Simulation summary

Formula & Case & Functional & Remark & Activation energy (Ea) relative to the adsorbed reactant state [eV] \\
\hline
dissociation of adsorbed SiI3N(C(CH3)(NCH(CH3)2))(CH(CH3)2) into adsorbed iPr-amd and adsorbed SiI3 on Ni/Si-terminated NiSi(111) & iPr-amd: N,N'-diisopropylacetamidinate & rev-vdW-DF2 & this method missed its lab check; a lower, chelated state may have been missed; only an estimate, as no saddle converged; the top lies below the separated reactants or products & -0.04 \\
the reaction Ti(CH3CH(CH3)O)4* → Ti(CH3CH(CH3)O)3(CH3C(CH3)O)* + H* on Al-terminated Al3Ti(110) precovered with 5.9 CH3 per nm² & 1.87 nm² cell & RPBE//rev-vdW-DF2 & an adsorbed state may be short-lived; the barrier may be too low, as DFT didn't follow the whole path; the reactant is unbound in this method, so this means little & 5.81 \\
the reaction Ti(N(CH3)2)* → Ti(CH3NCH2)* + H* on Si/Ti-terminated C54-TiSi2(131) (axes a < b < c) & - & rev-vdW-DF2 & this method missed its lab check; the barrier may be too low, as DFT didn't follow the whole path & 0.58 \\
surface reaction Al(CH3CH(CH3)O)(CH3)(ads) → Al(CH3)(ads) + CH3CH(CH3)O(ads) on Al-terminated γ-TiAl(110) & - & RPBE//rev-vdW-DF2 & - & 0.68 \\